With LAK, we obtain for the antifluorite sodium sulfide(111) surface (15.1 Å thick film) (remark: doubtful: it includes the strain energy of another functional's geometry) a specific surface energy of 0.33 J/m².

Calculations on the (001) surface of ZnAs [Pbca] (11.5 Å film) with r²SCAN (remark: doubtful: it includes the strain energy of another functional's geometry) yield a specific surface energy of 0.51 J/m².

With r²SCAN, we obtain for the magnesium phosphide(112̄0) surface [P3̄m1, trigonal] (6.2 Å thick film) (remark: doubtful: it includes the strain energy of another functional's geometry) a specific surface energy of 1.01 J/m².

With RPBE, we obtain for the c-boron nitride(110) surface (11.5 Å thick film) (remark: doubtful: it includes the strain energy of another functional's geometry) a specific surface energy of 2.49 J/m².

With AM05, we obtain for the ordered W₀.₅Mo₀.₅Sb(112̄0) surface [P6̄m2, hexagonal] (3.6 Å thick film) (remark: doubtful: it includes the strain energy of another functional's geometry) a specific surface energy of 1.65 J/m².

Calculations on the 2H-AlAuO₂(101̄0) surface [P6₃/mmc, hexagonal] (10.2 Å thick film) with MACE-MPA-0 (machine-learned potential) yield a specific surface energy of 0.82 J/m².

Calculations on the 1T-nickel ditelluride(101̄0) surface [P3̄m1, trigonal] (6.6 Å thick film) with SevenNet-l3i5 (machine-learned potential) yield a specific surface energy of 0.29 J/m².

With GGA-PBE, we obtain for the (110) surface of AlN [F-43m] (9.3 Å film) a specific surface energy of 2.22 J/m².